Relaxed structures from a DFT study of these cases:
- RuO4 adsorbed on a full inhibitor layer of (dimethylamino)dimethyl(octyl)silane (bound by SiMe2(nOct)(NMe2) + H* → SiC10H23* + C2H7N; 2.8 per nm²) on amorphous SiO2 with 4.1 OH per nm²
- the reaction [C10H22Si]H* + RuO4 → [C10H22Si]ORuO2(OH)* at a full inhibitor layer of (dimethylamino)dimethyl(octyl)silane (bound by SiMe2(nOct)(NMe2) + H* → SiC10H23* + C2H7N; 2.8 per nm²) on amorphous SiO2 with 4.1 OH per nm²
- the reaction O-H* + RuO4 → O-RuO3(OH)* at a full inhibitor layer of (dimethylamino)dimethyl(octyl)silane (bound by SiMe2(nOct)(NMe2) + H* → SiC10H23* + C2H7N; 2.8 per nm²) on amorphous SiO2 with 4.1 OH per nm²
- RuO4 adsorbed on a full inhibitor layer of (dimethylamino)dimethyl(octyl)silane (bound by SiMe2(nOct)(NMe2) + H* → SiC10H23* + C2H7N; 2.8 per nm²), less one molecule per cell, on amorphous SiO2 with 4.1 OH per nm²
- the reaction [C10H22Si]H* + RuO4 → [C10H22Si]ORuO2(OH)* at a full inhibitor layer of (dimethylamino)dimethyl(octyl)silane (bound by SiMe2(nOct)(NMe2) + H* → SiC10H23* + C2H7N; 2.8 per nm²), less one molecule per cell, on amorphous SiO2 with 4.1 OH per nm²
- the reaction O-H* + RuO4 → O-RuO3(OH)* at a full inhibitor layer of (dimethylamino)dimethyl(octyl)silane (bound by SiMe2(nOct)(NMe2) + H* → SiC10H23* + C2H7N; 2.8 per nm²), less one molecule per cell, on amorphous SiO2 with 4.1 OH per nm²

They can include metastable forms and reference structures, such as a clean host or a free molecule. Learned potentials proposed many of the starting structures, and made any amorphous part.

A slab (C30H78O64RuSi32), relaxed in r2SCAN+rVV10 with the first 34 atoms held:
205
Lattice="12.0481 0 0 -0.1842 12.0409 0 0 0 32.5" pbc="T T F"
H 6.495 8.504 6
H 1.397 2.37 6.221
H 5.891 4.253 6.189
H 11.44 11.547 6.236
O 0.269 11.591 6.618
O 0.771 2.226 6.933
O 8.161 3.645 7.092
H 10.633 4.226 7.212
Si 6.606 3.958 7.436
Si 6.571 8.685 7.449
Si 0.771 0.764 7.654
O 7.192 10.182 7.744
H 2.94 4.14 7.884
Si 9.444 3.98 8.027
O 5.941 2.668 8.148
O 7.549 7.546 8.092
O 5.076 8.57 8.086
O 2.237 0.405 8.21
O 6.488 5.182 8.481
O 9.145 0.083 8.704
O 11.695 0.874 8.784
O 9.067 5.368 8.81
O 3.884 10.753 8.875
O 9.703 2.679 8.951
Si 7.654 6.183 8.968
Si 7.948 10.878 9.001
Si 3.326 0.06 9.347
Si 10.2 1.178 9.301
Si 4.285 9.267 9.312
O 8.806 9.659 9.647
O 2.968 8.441 9.835
O 6.863 11.426 10.101
O 5.329 9.28 10.562
O 2.308 11.819 10.685
Si 3.015 4.299 9.333
O 3.03 5.895 9.47
O 4.474 1.161 9.66
Si 5.367 2.513 9.667
O 4.38 3.739 9.991
O 1.799 3.619 10.166
O 7.301 6.465 10.513
Si 2.859 7.025 10.579
O 6.54 2.628 10.794
O 10.349 1.092 10.903
Si 9.177 9.468 11.217
O 1.415 6.8 11.284
O 10.668 9.996 11.451
O 11.727 3.265 11.566
O 4.13 7.041 11.598
Si 1.292 3.322 11.679
O 8.996 7.961 11.749
Si 7.095 11.502 11.705
O 9.054 3.165 11.795
Si 10.46 2.34 11.942
Si 4.978 8.404 11.923
O 7.969 0.865 12.028
Si 7.611 2.438 12.001
Si 7.661 7.06 11.963
Si 1.994 0.302 12.126
O 8.147 10.348 12.107
O 1.97 1.935 12.217
O 0.297 11.845 12.302
O 6.408 7.949 12.527
O 1.662 4.585 12.665
Si 1.142 6.131 12.738
Si 11.429 10.604 12.734
O 5.842 11.375 12.722
O 3.998 9.274 12.87
O 7.973 5.886 13.01
O 0.316 9.38 13.232
O 11.653 6.203 13.273
O 2.708 11.616 13.264
O 10.767 1.793 13.428
O 7.082 2.769 13.496
O 1.907 7.162 13.756
O 10.354 11.193 13.81
Si 3.356 10.294 13.955
Si 1.134 8.499 14.315
H 7.882 10.254 14.311
Si 5.924 11.343 14.378
Si 10.295 0.646 14.467
Si 8.484 5.7 14.535
O 9.2 4.238 14.709
O 8.738 0.958 14.756
Si 7.396 1.879 14.846
Si 11.218 6.583 14.817
O 9.623 6.838 14.849
H 4.8 7.613 14.938
O 2.275 9.491 14.876
O 7.101 10.351 14.866
O 4.525 10.775 14.939
O 6.204 0.794 14.968
H 10.099 4.244 15.069
H 4.357 4.672 15.258
O -0.014 7.914 15.313
O 7.264 5.78 15.546
O 11.149 0.703 15.825
O 11.587 5.325 15.753
C 5.229 7.726 15.938
H 5.982 8.514 15.891
H 1.985 3.587 16.071
H 7.86 3.584 16.12
O 7.345 2.771 16.188
C 4.688 4.755 16.298
H 9.774 9.801 16.273
H 2.099 0.184 16.408
H 0.616 2.578 16.545
Si 5.942 6.11 16.495
H 5.072 3.784 16.613
H 4.425 8.067 16.596
H 0.627 10.133 16.711
C 1.26 3.401 16.867
H 3.809 4.988 16.906
H 8.594 10.98 16.857
H 4.575 0.543 17.032
H 2.018 6.594 16.985
C 9.569 10.532 17.061
Si 0.255 4.917 17.213
Si 10.923 11.797 17.209
H 3.285 10.34 17.304
C 0.515 10.94 17.441
C 1.745 11.848 17.425
H 1.815 3.07 17.749
H 8.483 7.076 17.684
H 7.109 0.889 17.823
C 1.286 6.369 17.774
H 0.641 7.256 17.828
H 5.78 10.731 17.943
C 3.02 11.192 17.941
C 4.369 0.127 18.025
H 1.734 0.703 18.029
H 10.215 3.843 17.992
H 9.485 9.979 17.999
C 6.601 6.165 18.241
H 7.325 8.208 18.338
C 10.895 4.603 18.386
H 0.443 10.437 18.418
H 9.839 1.458 18.456
H 6.976 5.16 18.479
H 10.322 5.522 18.536
C 7.717 7.19 18.463
C 10.769 0.911 18.626
H 4.062 0.979 18.644
H 3.594 7.544 18.579
C 5.454 11.549 18.599
C 6.788 0.495 18.793
H 11.571 1.641 18.764
H 5.777 6.344 18.942
H 2.826 10.766 18.937
H 8.051 2.969 19.065
H 2.639 5.288 19.09
C 2.02 6.194 19.108
H 10.221 7.946 19.124
H 5.657 2.273 19.25
H 7.465 11.999 19.211
H 11.234 4.258 19.366
C 2.901 7.398 19.417
H 2.278 8.301 19.44
H 10.658 0.35 19.558
H 5.216 11.089 19.565
C 6.447 1.669 19.708
C 8.387 7.064 19.827
H 1.295 6.048 19.92
C 7.644 2.565 19.996
H 8.722 6.028 19.961
C 9.57 8.006 20.008
H 5.337 8.501 19.981
H 9.211 9.043 20.044
O 2.314 2.136 20.223
H 8.445 2.012 20.493
H 6.035 1.283 20.649
H 7.373 3.409 20.633
H 7.649 7.243 20.617
H 0.103 8.759 20.555
O 0.878 11.759 20.581
H 4.279 6.372 20.721
C 3.707 7.308 20.705
C 4.658 8.489 20.844
H 4.085 9.423 20.777
Ru 2.184 0.792 21.232
H 10.813 6.703 21.176
C 10.399 7.717 21.251
H 7.115 9.6 21.273
O 3.68 0.03 21.353
C 11.532 8.712 21.462
H 3.032 7.267 21.569
H 11.114 9.718 21.591
H 2.081 9.535 22.006
H 9.748 7.715 22.133
C 5.479 8.503 22.124
H 5.933 10.602 22.087
H 6.015 7.551 22.227
C 6.477 9.654 22.164
H 0.818 7.386 22.494
C 0.369 8.373 22.654
O 1.671 1.278 22.759
C 1.462 9.403 22.899
H 4.809 8.568 22.991
H 1.029 10.374 23.153
C 7.342 9.652 23.417
H 8.058 10.475 23.415
H 7.905 8.719 23.5
H 11.794 8.279 23.551
H 2.121 9.111 23.719
H 6.728 9.745 24.316

A slab (C30H78O60Si32), relaxed in r2SCAN+rVV10 with the first 34 atoms held:
200
Lattice="12.0481 0 0 -0.1842 12.0409 0 0 0 32.5" pbc="T T F"
H 6.495 8.504 6
H 1.397 2.37 6.221
H 5.891 4.253 6.189
H 11.44 11.547 6.236
O 0.269 11.591 6.618
O 0.771 2.226 6.933
O 8.161 3.645 7.092
H 10.633 4.226 7.212
Si 6.606 3.958 7.436
Si 6.571 8.685 7.449
Si 0.771 0.764 7.654
O 7.192 10.182 7.744
H 2.94 4.14 7.884
Si 9.444 3.98 8.027
O 5.941 2.668 8.148
O 7.549 7.546 8.092
O 5.076 8.57 8.086
O 2.237 0.405 8.21
O 6.488 5.182 8.481
O 9.145 0.083 8.704
O 11.695 0.874 8.784
O 9.067 5.368 8.81
O 3.884 10.753 8.875
O 9.703 2.679 8.951
Si 7.654 6.183 8.968
Si 7.948 10.878 9.001
Si 3.326 0.06 9.347
Si 10.2 1.178 9.301
Si 4.285 9.267 9.312
O 8.806 9.659 9.647
O 2.968 8.441 9.835
O 6.863 11.426 10.101
O 5.329 9.28 10.562
O 2.308 11.819 10.685
Si 3.016 4.298 9.333
O 3.036 5.894 9.468
O 4.475 1.16 9.66
Si 5.367 2.512 9.667
O 4.379 3.737 9.993
O 1.797 3.622 10.164
O 7.3 6.465 10.514
Si 2.861 7.024 10.576
O 6.54 2.625 10.795
O 10.347 1.091 10.904
Si 9.177 9.467 11.217
O 1.416 6.798 11.276
O 10.666 10.001 11.451
O 11.727 3.264 11.568
O 4.131 7.041 11.598
Si 1.292 3.322 11.677
Si 7.094 11.498 11.707
O 9.052 3.162 11.793
O 8.996 7.959 11.75
Si 10.458 2.339 11.942
Si 4.975 8.406 11.923
O 7.967 0.862 12.035
Si 7.61 2.435 12.002
Si 7.659 7.061 11.964
Si 1.993 0.304 12.125
O 8.146 10.345 12.107
O 1.971 1.937 12.214
O 0.295 11.85 12.304
O 6.406 7.951 12.526
O 1.663 4.587 12.661
Si 1.144 6.132 12.731
Si 11.426 10.609 12.734
O 5.845 11.366 12.727
O 3.992 9.278 12.864
O 7.964 5.887 13.014
O 0.314 9.386 13.229
O 11.652 6.206 13.256
O 2.708 11.621 13.264
O 10.761 1.794 13.429
O 7.081 2.77 13.497
O 1.905 7.163 13.751
O 10.349 11.197 13.811
Si 3.354 10.298 13.954
H 4.809 4.668 14.272
Si 1.132 8.502 14.309
H 7.885 10.248 14.335
Si 5.926 11.336 14.384
Si 10.291 0.649 14.471
Si 8.493 5.688 14.532
O 9.207 4.223 14.69
O 8.738 0.969 14.775
Si 11.226 6.577 14.803
H 4.82 7.715 14.79
Si 7.39 1.883 14.85
O 9.631 6.822 14.851
O 2.271 9.493 14.873
O 7.1 10.347 14.884
O 4.524 10.771 14.94
O 6.203 0.792 14.964
H 10.111 4.221 15.035
O -0.018 7.913 15.302
C 4.631 4.681 15.352
H 3.589 4.977 15.501
O 7.291 5.771 15.569
H 4.763 3.666 15.729
O 11.621 5.313 15.722
O 11.151 0.702 15.826
C 5.131 7.632 15.833
H 5.885 8.399 16.018
H 7.814 3.598 16.146
O 7.308 2.778 16.19
Si 5.749 5.917 16.179
H 2.015 3.57 16.337
H 9.874 9.763 16.326
H 4.254 7.863 16.447
H 2.143 0.309 16.486
H 0.583 2.594 16.662
H 0.704 10.212 16.735
H 8.652 10.898 16.916
C 1.193 3.417 17.041
H 2.004 6.568 17.024
H 4.64 0.612 17.119
C 9.649 10.495 17.107
Si 0.186 4.958 17.242
Si 10.955 11.819 17.223
H 3.322 10.414 17.294
C 0.57 11.012 17.47
C 1.794 11.928 17.485
C 1.226 6.409 17.785
H 0.607 7.314 17.758
H 7.134 0.943 17.946
H 10.122 3.888 17.927
H 5.819 10.752 17.948
H 1.631 3.101 17.991
C 5.959 5.66 18.016
C 3.065 11.239 17.968
C 4.423 0.16 18.094
H 1.786 0.745 18.14
H 7.768 6.835 18.097
H 9.605 9.952 18.057
H 6.416 4.678 18.192
C 10.747 4.691 18.33
H 9.8 1.457 18.42
H 10.136 5.596 18.389
H 0.497 10.499 18.439
H 4.976 5.628 18.505
H 6.325 7.739 18.493
C 10.743 0.943 18.618
C 6.817 6.768 18.639
C 5.499 11.541 18.642
H 4.119 0.98 18.755
H 11.517 1.699 18.764
H 3.54 7.595 18.77
C 6.843 0.464 18.888
H 2.867 10.785 18.948
H 2.508 5.392 19.215
C 1.879 6.29 19.164
H 7.532 11.933 19.229
H 8.074 2.952 19.336
H 11.018 4.406 19.349
H 9.448 7.807 19.282
H 2.111 8.415 19.352
C 2.722 7.516 19.498
H 10.625 0.396 19.557
H 5.712 2.174 19.555
H 11.736 8.845 19.614
H 5.254 11.036 19.585
C 6.531 1.546 19.918
H 1.105 6.164 19.931
C 7.083 6.579 20.129
C 7.726 2.435 20.235
H 7.619 5.635 20.286
C 9.342 7.763 20.373
H 4.988 8.743 20.398
H 7.401 8.679 20.472
H 8.565 1.852 20.622
H 6.121 6.473 20.641
H 9.666 9.878 20.613
H 9.818 6.825 20.687
C 11.586 8.902 20.699
H 6.17 1.07 20.838
C 7.869 7.728 20.757
C 3.299 7.519 20.905
H -0.088 11.035 20.852
H 7.473 3.195 20.977
C 10.092 8.937 20.988
H 3.616 9.642 21.001
H 1.357 10.044 21.046
H 3.868 6.594 21.072
H -0.042 7.976 21.106
C 4.196 8.723 21.157
C 0.289 10.097 21.267
H 2.482 7.509 21.638
H 7.797 7.669 21.849
H 6.378 10.139 21.986
H 9.931 8.946 22.074
H 0.176 10.149 22.352
C 4.826 8.759 22.541
H 5.467 7.878 22.672
H 4.981 10.893 22.723
C 5.642 10.022 22.789
H 4.042 8.679 23.304
C 6.353 10.012 24.135
H 7.049 9.172 24.201
H 6.922 10.929 24.298
H 5.639 9.912 24.956

A slab (C30H78O60Si32), relaxed in r2SCAN+rVV10 with the first 34 atoms held:
200
Lattice="12.0481 0 0 -0.1842 12.0409 0 0 0 32.5" pbc="T T F"
H 6.495 8.504 6
H 1.397 2.37 6.221
H 5.891 4.253 6.189
H 11.44 11.547 6.236
O 0.269 11.591 6.618
O 0.771 2.226 6.933
O 8.161 3.645 7.092
H 10.633 4.226 7.212
Si 6.606 3.958 7.436
Si 6.571 8.685 7.449
Si 0.771 0.764 7.654
O 7.192 10.182 7.744
H 2.94 4.14 7.884
Si 9.444 3.98 8.027
O 5.941 2.668 8.148
O 7.549 7.546 8.092
O 5.076 8.57 8.086
O 2.237 0.405 8.21
O 6.488 5.182 8.481
O 9.145 0.083 8.704
O 11.695 0.874 8.784
O 9.067 5.368 8.81
O 3.884 10.753 8.875
O 9.703 2.679 8.951
Si 7.654 6.183 8.968
Si 7.948 10.878 9.001
Si 3.326 0.06 9.347
Si 10.2 1.178 9.301
Si 4.285 9.267 9.312
O 8.806 9.659 9.647
O 2.968 8.441 9.835
O 6.863 11.426 10.101
O 5.329 9.28 10.562
O 2.308 11.819 10.685
Si 3.01 4.298 9.332
O 3.021 5.894 9.464
O 4.472 1.162 9.661
Si 5.363 2.516 9.665
O 4.375 3.741 9.989
O 1.796 3.615 10.165
O 7.305 6.463 10.515
Si 2.858 7.023 10.575
O 6.537 2.638 10.788
O 10.346 1.097 10.905
Si 9.175 9.475 11.22
O 1.414 6.8 11.28
O 10.664 10.005 11.47
O 11.725 3.268 11.566
O 4.132 7.035 11.59
Si 1.291 3.319 11.678
O 8.997 7.967 11.749
Si 7.09 11.508 11.705
O 9.045 3.175 11.796
Si 10.451 2.35 11.939
Si 4.981 8.396 11.92
O 7.961 0.875 12.019
Si 7.601 2.447 11.998
Si 7.668 7.058 11.963
Si 1.994 0.297 12.127
O 8.144 10.356 12.109
O 1.967 1.932 12.219
O 0.297 11.843 12.311
O 6.41 7.939 12.527
O 1.663 4.584 12.661
Si 1.143 6.131 12.734
O 5.837 11.381 12.72
Si 11.422 10.613 12.755
O 4.005 9.262 12.871
O 8.001 5.888 13.008
O 11.656 6.202 13.274
O 0.289 9.385 13.279
O 2.706 11.602 13.262
O 10.748 1.815 13.432
O 7.057 2.779 13.488
O 1.907 7.162 13.75
O 10.354 11.222 13.828
Si 3.358 10.281 13.954
Si 1.135 8.491 14.332
H 7.876 10.277 14.305
Si 5.912 11.351 14.377
Si 10.254 0.675 14.467
Si 8.48 5.719 14.545
O 8.688 0.958 14.716
Si 7.355 1.885 14.838
O 9.162 4.245 14.764
Si 11.235 6.564 14.825
O 9.643 6.83 14.866
O 2.288 9.472 14.878
O 7.1 10.374 14.866
O 4.523 10.765 14.939
O 6.159 0.806 14.963
H 10.077 4.243 15.083
H 4.899 7.798 15.16
O 0.012 7.88 15.344
H 4.279 4.888 15.351
O 7.237 5.858 15.517
O 11.601 5.287 15.738
O 11.049 0.778 15.857
H 2.052 3.556 15.91
H 7.911 3.529 16.134
H 9.942 9.779 16.059
O 7.325 2.764 16.189
C 5.307 7.821 16.175
H 6.066 8.605 16.2
H 1.092 11.295 16.244
H 0.683 2.513 16.321
C 4.703 4.842 16.358
H 5.106 3.84 16.515
Si 6.001 6.151 16.581
C 1.329 3.314 16.693
H 4.494 8.116 16.843
H 8.674 10.778 16.776
C 9.691 10.408 16.916
H 2.107 6.47 17.042
Si 0.314 4.799 17.146
H 3.887 4.997 17.069
H 0.546 9.958 17.222
C 0.62 11.053 17.204
Si 10.939 11.766 17.16
H 3.39 11.302 17.261
H 1.889 2.925 17.547
H 8.691 6.872 17.648
C 1.358 6.206 17.801
H 9.689 9.758 17.794
H 10.348 3.59 17.915
H 0.735 7.101 17.922
H 2.907 9.861 18.127
C 2.953 10.955 18.204
C 10.983 4.382 18.322
C 6.784 6.079 18.279
H 7.607 8.084 18.277
H 5.714 11.289 18.267
C 1.541 11.51 18.337
H 1.776 0.564 18.362
C 7.952 7.055 18.44
H 7.129 5.051 18.453
H 10.357 5.261 18.49
H 9.742 1.155 18.631
C 10.739 0.711 18.689
H 11.463 1.514 18.84
H 3.765 7.125 18.771
H 2.587 4.912 19.038
H 6.023 6.271 19.045
H 10.549 7.59 18.973
C 2.057 5.87 19.125
H 5.309 9.785 19.073
C 5.297 10.876 19.195
H 11.347 4.042 19.294
H 8.052 11.091 19.325
H 1.12 11.207 19.304
C 3.86 11.349 19.36
H 4.036 0.4 19.472
H 10.767 0.069 19.573
C 3.053 6.93 19.582
H 9.611 8.895 19.66
C 8.66 6.978 19.79
H 2.53 7.878 19.754
C 9.905 7.853 19.824
H 1.305 5.723 19.911
H 8.929 5.937 20.005
H 0.43 8.477 20.092
H 7.567 9.647 20.187
C 7.604 10.74 20.262
H 3.452 10.946 20.297
C 6.181 11.266 20.372
H 6.385 0.318 20.465
H 5.413 7.945 20.526
H 4.397 5.619 20.627
H 7.968 7.279 20.587
C 3.82 6.53 20.835
H 11.608 9.735 20.943
C -0.103 8.693 21.026
C 10.726 7.78 21.103
H 11.053 6.746 21.276
C 4.758 7.616 21.344
H 5.733 10.889 21.301
H 9.476 10.702 21.38
C 8.48 11.148 21.439
H 8.787 0.193 21.476
H 3.113 6.261 21.629
H 4.172 8.498 21.631
H 10.095 8.053 21.957
H 1.752 9.184 21.984
H 6.217 6.298 22.204
C 0.869 8.573 22.195
H 7.128 8.654 22.185
H 1.223 7.538 22.259
H 8.033 10.834 22.386
C 5.621 7.165 22.515
C 6.554 8.255 23.028
H 4.979 6.816 23.333
H 5.959 9.093 23.408
C 0.276 8.992 23.534
H -0.11 10.014 23.486
H 8.133 6.948 23.725
H 11.498 8.343 23.831
C 7.511 7.763 24.104
H 1.027 8.955 24.325
H 8.176 8.558 24.447
H 6.967 7.384 24.973

A slab (C30H78O60Si32), relaxed in r2SCAN+rVV10 with the first 34 atoms held:
200
Lattice="12.0481 0 0 -0.1842 12.0409 0 0 0 32.5" pbc="T T F"
H 6.495 8.504 6
H 1.397 2.37 6.221
H 5.891 4.253 6.189
H 11.44 11.547 6.236
O 0.269 11.591 6.618
O 0.771 2.226 6.933
O 8.161 3.645 7.092
H 10.633 4.226 7.212
Si 6.606 3.958 7.436
Si 6.571 8.685 7.449
Si 0.771 0.764 7.654
O 7.192 10.182 7.744
H 2.94 4.14 7.884
Si 9.444 3.98 8.027
O 5.941 2.668 8.148
O 7.549 7.546 8.092
O 5.076 8.57 8.086
O 2.237 0.405 8.21
O 6.488 5.182 8.481
O 9.145 0.083 8.704
O 11.695 0.874 8.784
O 9.067 5.368 8.81
O 3.884 10.753 8.875
O 9.703 2.679 8.951
Si 7.654 6.183 8.968
Si 7.948 10.878 9.001
Si 3.326 0.06 9.347
Si 10.2 1.178 9.301
Si 4.285 9.267 9.312
O 8.806 9.659 9.647
O 2.968 8.441 9.835
O 6.863 11.426 10.101
O 5.329 9.28 10.562
O 2.308 11.819 10.685
Si 3.011 4.298 9.33
O 3.027 5.895 9.457
O 4.472 1.162 9.66
Si 5.363 2.515 9.665
O 4.374 3.74 9.989
O 1.794 3.619 10.162
O 7.303 6.466 10.514
Si 2.861 7.021 10.57
O 6.533 2.635 10.79
O 10.34 1.094 10.904
Si 9.177 9.475 11.22
O 1.414 6.795 11.267
O 10.662 10.01 11.481
O 11.719 3.264 11.555
O 4.135 7.032 11.586
Si 1.284 3.318 11.673
O 8.997 7.966 11.748
Si 7.092 11.505 11.707
O 9.039 3.174 11.791
Si 10.445 2.35 11.934
Si 4.979 8.395 11.917
O 7.956 0.874 12.025
Si 7.596 2.446 12.002
Si 7.665 7.061 11.963
Si 1.994 0.298 12.128
O 8.148 10.356 12.11
O 1.966 1.933 12.215
O 0.296 11.849 12.315
O 6.408 7.944 12.527
O 1.647 4.584 12.657
Si 1.133 6.132 12.721
O 5.846 11.363 12.729
Si 11.42 10.621 12.766
O 3.993 9.26 12.859
O 7.988 5.889 13.008
O 11.642 6.221 13.247
O 0.294 9.394 13.28
O 2.707 11.603 13.263
O 10.739 1.818 13.425
O 7.054 2.78 13.491
O 1.903 7.156 13.739
Si 3.362 10.28 13.948
O 10.361 11.228 13.851
Si 1.137 8.486 14.322
H 7.891 10.272 14.328
Si 5.926 11.344 14.386
Si 10.257 0.687 14.477
Si 8.468 5.717 14.545
O 8.693 0.97 14.735
Si 7.352 1.888 14.845
O 9.151 4.244 14.761
Si 11.222 6.572 14.801
O 9.63 6.833 14.859
O 2.295 9.462 14.874
O 7.123 10.386 14.896
O 4.534 10.748 14.931
O 6.16 0.804 14.959
H 10.076 4.24 15.052
H 4.327 4.819 15.135
H 4.85 7.776 15.072
O 0.01 7.877 15.331
O 7.229 5.849 15.524
O 11.601 5.285 15.69
O 11.068 0.834 15.849
H 7.891 3.534 16.15
C 5.241 7.788 16.094
H 6 8.57 16.141
O 7.303 2.77 16.194
H 2.051 3.578 16.152
C 4.626 4.821 16.188
H 10.52 9.758 16.212
H 1.269 11.062 16.167
H 0.6 2.584 16.298
H 4.958 3.816 16.455
Si 5.92 6.113 16.506
H 1.664 0.616 16.821
C 1.213 3.33 16.808
H 3.738 5.059 16.781
H 4.415 8.074 16.753
H 1.921 6.542 17.132
C 10.282 10.355 17.094
H 9.205 10.554 17.084
C 1.059 11.67 17.051
Si 0.179 4.823 17.17
H 3.631 10.636 17.216
Si 11.269 11.929 17.171
H 1.622 2.872 17.712
H 8.441 6.99 17.677
H 3.729 0.223 17.838
H 10.18 3.591 17.809
C 1.197 6.213 17.89
H 10.495 9.74 17.971
H 0.564 7.086 18.092
C 3.315 11.218 18.086
C 10.735 4.441 18.214
H 10.066 5.306 18.223
C 6.597 6.022 18.245
H 6.026 10.585 18.274
C 1.804 11.091 18.257
H 6.992 5.008 18.4
H 7.287 8.068 18.416
H 1.531 10.037 18.403
C 7.701 7.054 18.487
C 11.02 0.837 18.712
H 9.972 1.145 18.712
H 11.639 1.729 18.823
H 5.903 0.161 18.872
H 3.589 7.143 18.904
H 2.515 4.876 18.972
H 5.79 6.144 18.976
H 10.253 7.677 18.991
C 5.62 11.14 19.13
C 1.94 5.791 19.163
H 1.503 11.611 19.176
H 10.985 4.206 19.251
C 4.139 10.816 19.3
H 4.012 9.746 19.507
H 8.396 10.999 19.477
H 11.181 0.209 19.593
C 2.891 6.853 19.7
C 8.434 6.912 19.817
H 9.274 8.882 19.793
H 1.217 5.532 19.947
H 8.763 5.874 19.947
H 2.325 7.76 19.947
C 9.63 7.849 19.88
H 7.978 0.461 20.139
H 0.146 8.665 20.16
H 3.762 11.344 20.186
C 7.855 11.425 20.33
C 6.444 10.853 20.378
H 7.746 7.118 20.647
H 6.494 9.771 20.551
H 4.244 5.486 20.662
H 5.316 7.756 20.674
C 3.675 6.388 20.92
C 10.51 7.729 21.114
C 11.633 8.759 21.099
H 11.19 9.763 21.081
H 10.934 6.717 21.168
H 2.142 9.799 21.335
H 5.927 11.273 21.251
C 4.621 7.448 21.467
C 8.627 11.179 21.618
H 9.626 11.619 21.585
H 2.974 6.085 21.709
H 4.043 8.341 21.723
H 8.74 10.109 21.813
H 9.906 7.856 22.021
H 1.062 7.692 22.239
C 0.55 8.661 22.271
C 1.574 9.789 22.269
H 5.997 6.087 22.389
H 1.082 10.761 22.36
H 7.052 8.36 22.48
H 8.102 11.613 22.473
C 5.418 6.972 22.676
H 2.286 9.696 23.092
H 5.072 9.775 23.081
H -0.016 8.676 23.209
C 6.357 8.026 23.259
H 4.722 6.64 23.457
C 5.636 9.234 23.843
H 6.973 7.562 24.036
H 6.342 9.938 24.287
H 4.933 8.928 24.622
